PBEsol predicts that Li$_{3}$OBr [Pm-3m, #221] (on the lattice of Li3OCl) (remark: without LO-TO splitting) has a highest-frequency Γ mode without LO–TO splitting of 556 1/cm. PBE predicts that AgLiClBr [P3m1, #156] (+3% biaxial strain in the (10-10) plane, other dimensions held) (remark: doubtful; without LO-TO splitting) has a highest-frequency Γ mode without LO–TO splitting of 240 1/cm. PET-OMat-S (machine-learned potential) predicts that Mo$_{3}$Ag [Pm-3m, #221] (remark: without LO-TO splitting) has a highest-frequency Γ mode without LO–TO splitting of 220 1/cm. MACE-MPA-0 (machine-learned potential) predicts that LiInO2 [R-3m] (remark: without LO-TO splitting) has a highest-frequency Γ mode without LO–TO splitting of 474 1/cm. GFN1-xTB (tight binding) predicts that ordered Sn$_{0.125}$Si$_{0.875}$ [P-43m, #215] (-1% biaxial strain in the (001) plane) (remark: without LO-TO splitting) has a highest-frequency Γ mode without LO–TO splitting of 451 1/cm. rev-vdW-DF2 predicts that HfRh3 [Pm-3m] (-3.6% biaxial strain in the (001) plane, other dimensions held) (remark: without LO-TO splitting) has a highest-frequency Γ mode without LO–TO splitting of 247 1/cm. SevenNet-0 (machine-learned potential) gives ordered AlAs$_{0.5}$Sb$_{0.5}$ [P3m1, #156] (on the lattice of Ga2AsSb) (remark: without LO-TO splitting) a highest-frequency Γ mode without LO–TO splitting of 310 1/cm. MACE-MPA-0 (machine-learned potential) gives ordered Si$_{0.5}$Sn$_{0.5}$ [Pmma, #51] (-1% uniaxial strain along [010]) (remark: without LO-TO splitting) a highest-frequency Γ mode without LO–TO splitting of 381 1/cm. PBE gives GaY3N4 [P3m1] (remark: without LO-TO splitting) a highest-frequency Γ mode without LO–TO splitting of 593 1/cm. PBE predicts that ordered Ge$_{0.75}$Si$_{0.25}$ [R3m, #160] (-3% biaxial strain in the (10-10) plane) (remark: without LO-TO splitting) has a highest-frequency Γ mode without LO–TO splitting of 407 1/cm. PBEsol predicts that ordered Si$_{0.25}$Ge$_{0.75}$C [P-43m, #215] (remark: without LO-TO splitting) has a highest-frequency Γ mode without LO–TO splitting of 779 1/cm. PET-OMat-S (machine-learned potential) predicts that B$_{2}$NP [P3m1, #156] (+3% uniaxial strain along [0001]) (remark: without LO-TO splitting) has a highest-frequency Γ mode without LO–TO splitting of 871 1/cm. Stillinger-Weber (force field) predicts that CdZnSeTe [R3m, #160] (+1.6% biaxial strain in the (0001) plane, other dimensions held) (remark: without LO-TO splitting) has a highest-frequency Γ mode without LO–TO splitting of 290 1/cm. LDA gives Mg$_{2}$ZnO$_{3}$ [I4/mmm, #139] (+1.6% uniaxial strain along [100], other dimensions held) (remark: without LO-TO splitting) a highest-frequency Γ mode without LO–TO splitting of 569 1/cm. PBE+D3(BJ) predicts that 1T-PtSe$_{2}$ [P-3m1, #164] (remark: without LO-TO splitting) has a highest-frequency Γ mode without LO–TO splitting of 217 1/cm. rigid-ion Morse (force field) predicts that ordered Ge$_{0.5}$Si$_{0.5}$O$_{2}$ [Pmn2$_{1}$, #31] (+4.5% shear strain between [001] and [100]) (remark: without LO-TO splitting) has a highest-frequency Γ mode without LO–TO splitting of 1006 1/cm.